Simulation summary

Task: estimate the r2SCAN+D3(BJ) result for v(Zn)[0] in ordered Zr₀.₅Ti₀.₅Zn₂ (F4̄3m) (24-atom simulation cell).
Answer: density of states N(E) averaged over approximately EF ± 0.4 eV 0.455 states/eV per atom, spin polarization around the Fermi energy 5.78 % and maximum local spin moment 1.472 Bohr magnetons

Q: What does LDA give for SnInAgCuNi₂ (Amm2)?
A: The density of states N(E) averaged over approximately EF ± 0.4 eV is 0.481 states/eV per atom.

Q: What does optB88-vdW give for the Ru-Ir-Ga compound RuIr₆Ga (P4/mmm)?
A: The density of states N(E) averaged over approximately EF ± 0.4 eV is 0.703 states/eV per atom.

Q: What does SOGGA give for Ir(Co) in Co-Pt compound CoPt₃ (Pmmm) (on 1 of 8 sublattice sites)?
A: The density of states N(E) averaged over approximately EF ± 0.4 eV is 1.266 states/eV per atom, the spin polarization around the Fermi energy is -21.97 %, the total spin moment ms of the cell is 20.57 Bohr magnetons and the maximum local spin moment is 1.988 Bohr magnetons.

Q: What does HISS give for TaVCrC2 (R3m)?
A: The density of states N(E) averaged over approximately EF ± 0.4 eV is 0.473 states/eV per atom.

Q: What does GGA-PBEsol give for Wᵢ[0] in Nb₃WAl₂C₂ (niobium tungsten aluminum carbide) (P3m1) (32-atom simulation cell)?
A: The density of states N(E) averaged over approximately EF ± 0.4 eV is 0.415 states/eV per atom.

Q: What does AM05 give for Re(Sc) in rock-salt ScN (Re doping level: 12.5%)?
A: The density of states N(E) averaged over approximately EF ± 0.4 eV is 0.258 states/eV per atom.

Task: estimate the LDA result for Ta3MoC4 (Pm-3m).
Answer: density of states N(E) averaged over approximately EF ± 0.4 eV 0.397 states/eV per atom

Q: What does r²SCAN give for v(Zr)[0] in Zr₂AlC (zirconium aluminum carbide) (R3̄m) (28-atom simulation cell)?
A: The density of states N(E) averaged over approximately EF ± 0.4 eV is 0.465 states/eV per atom.

Task: estimate the HSEsol result for Si(Sn)[0] (next to 4 Sn) in ordered Si₀.₅Sn₀.₅ (P2/m) (24-atom simulation cell).
Answer: density of states N(E) averaged over approximately EF ± 0.4 eV 0.070 states/eV per atom

Task: estimate the MGGAC result for LaCoC₂ (lanthanum cobalt carbide) (Amm2).
Answer: density of states N(E) averaged over approximately EF ± 0.4 eV 0.393 states/eV per atom

Q: What does HSE06 give for As(Ge) in SrMg₆Ge₂ (strontium magnesium germanide) (P4/mmm) (on 1 of 8 sublattice sites)?
A: The density of states N(E) averaged over approximately EF ± 0.4 eV is 0.288 states/eV per atom.

Q: What does HSE06 give for Cu2Zn3 (Fdd2)?
A: The density of states N(E) averaged over approximately EF ± 0.4 eV is 0.163 states/eV per atom.

Q: What does GGA-PBEsol give for a neutral Sb vacancy (site 2 of 3) in GaBPSb (Cm) (24-atom cell)?
A: The density of states N(E) averaged over approximately EF ± 0.4 eV is 0.163 states/eV per atom.

Task: estimate the GGA-PBEsol result for v(Zn)[0] in Zr-Au-Zn compound ZrAuZn₄ (P6/mmm) (36-atom simulation cell).
Answer: density of states N(E) averaged over approximately EF ± 0.4 eV 0.408 states/eV per atom

Q: What does r²SCAN give for La(Gd) in Gd-Ag compound GdAg₂ (I4/mmm) (on 1 of 9 sublattice sites)?
A: The density of states N(E) averaged over approximately EF ± 0.4 eV is 0.439 states/eV per atom, the spin polarization around the Fermi energy is 4.84 %, the total spin moment ms of the cell is 58.6 Bohr magnetons and the maximum local spin moment is 7.174 Bohr magnetons.

Q: What does LDA give for Bᵢ[0] in Ti₆NO (P3̄1c) (64-atom simulation cell)?
A: The density of states N(E) averaged over approximately EF ± 0.4 eV is 0.751 states/eV per atom.

Task: estimate the r2SCAN+SOC result for the Au-Ag-In compound Au₃Ag₇In₂ (P3m1).
Answer: density of states N(E) averaged over approximately EF ± 0.4 eV 0.310 states/eV per atom

Task: estimate the rVV10 result for Hf substituting for Sr (site 1 of 2) in BaSr2Cu (R3m) (1 in 14).
Answer: density of states N(E) averaged over approximately EF ± 0.4 eV 1.116 states/eV per atom

Task: estimate the SOGGA result for Pd(Ag) in Sc-Ag-Ga compound ScAgGa (P6̄m2) (Pd doping level: 25%).
Answer: density of states N(E) averaged over approximately EF ± 0.4 eV 0.626 states/eV per atom

Task: estimate the HSE06 result for P(Te) in Hf₅Te₄ (hafnium telluride) (I4/m) (on 1 of 12 sublattice sites).
Answer: density of states N(E) averaged over approximately EF ± 0.4 eV 0.460 states/eV per atom

Task: estimate the r²SCAN result for Pd(Ir) (site 3 of 4) in Hf-Zr-Ir compound Hf₂ZrIr₉ (P4/mmm) (Pd doping level: 5.56%).
Answer: density of states N(E) averaged over approximately EF ± 0.4 eV 0.680 states/eV per atom

Task: estimate the optB88-vdW result for v(N)[0] (next to 1 Al) in Al₂In₄N₅As (Cm) (36-atom simulation cell).
Answer: density of states N(E) averaged over approximately EF ± 0.4 eV 0.143 states/eV per atom

Q: What does HISS give for v(La)[0] in La-Ru-In compound LaRuIn₅ (P4/mmm) (28-atom simulation cell)?
A: The density of states N(E) averaged over approximately EF ± 0.4 eV is 0.413 states/eV per atom.